According to r²SCAN, Ca2Rh4AlSi3 in P-4m2 has a formation energy of -1.0 eV per atom.

At the r²SCAN+rVV10 level, K3AuCl6 in P21/c shows a mean Bader charge (K) of 0.86 e, a mean Bader charge (Au) of 0.85 e and a mean Bader charge (Cl) of -0.57 e.